{"formula": "Σ83 (735)[11-2] symmetric tilt grain boundary in fcc Cu", "xc": "r²SCAN", "minimum Cu-Cu distance [Å]": 2.29}